Simulation summary

When the second intermediate in the aqueous cleavage of the Si-N bond of Si(NHSiH3)3-NH2 (a cluster model of silicon nitride) by HF with H3O⁺ (3 further explicit waters, etchant at 1 mol/L, its parts already together, associative path; at this point: adduct) is calculated with B3LYP-D4/C-PCM, the internuclear distance of the scissile Si–N bond to the leaving group is 1.971 Å, the new Si–F bond length is 1.733 Å and the angle of the new bond relative to the bond to the leaving group is 177 degrees.
We ran B3LYP-D4/C-PCM on the third transition state in the aqueous cleavage of the Si-N bond of Si(NH2)3-NHSiH3 (a cluster model of silicon nitride) by acid hydrolysis with H3O⁺ (3 further explicit waters, etchant at 1 mol/L, associative path; at this point: Si-O forms) and found that its internuclear distance of the scissile Si–N bond to the leaving group is 1.736 Å, its imag. freq. (abs. value) is 58 cm⁻¹, its internuclear distance of the nascent Si–O bond is 2.577 Å and its entering group–reaction centre–leaving group angle is 178 degrees.